Simulation summary

PBE predicts that Cd2 Ge1 S8 Si1 Zn2 (space group C2/m) has a transverse speed of sound in a polycrystal of 2.379 km/s and an elastic Debye temperature of 291.5 K.
r²SCAN gives a neutral molybdenum-site vacancy in Hf1 Mo1 N2 (space group P-6m2) (periodic cell with 32 atoms) a mean outward shift of the defect site's first shell of neighbours of 0.184 Å and a largest shift of a host atom of 0.328 Å.
LDA gives the (11-20) surface of Ag1 Co1 (space group P-6m2) (9.3 Å slab) (remark: doubtful) a spin polarisation near the Fermi level of -68.34 %.
PBE+D3(BJ) predicts that a nanosheet of S2 Se2 Sn1 V1 (space group Pm) (2-layer) (remark: doubtful: differences from other cells or methods may come from unequal k-meshes, smearings or other settings) has a spin polarisation near the Fermi level of 51.12 % and a largest spin moment on one atom of 0.929 μB.
LDA predicts that a (10-10)-oriented film of Se1 Zn1 (approximately 10 Å thick, with Te on the outermost Se sites) has a calculated band gap of 1.21 eV.
PBE gives the (11-20) surface of Al1 Ga1 In1 P3 (space group P3m1) (8.0 Å slab) an electron affinity of 4.05 eV.
WC gives Mo3 Ru1 Si8 (space group Cmmm) a density of states within about 0.4 eV of the Fermi level of 0.337 states/eV per atom.
PET-OMat-S (machine-learned potential) gives Bi1 Cl1 O2 Sr1 (space group Cmcm) a volume of 21.0 Å³/atom.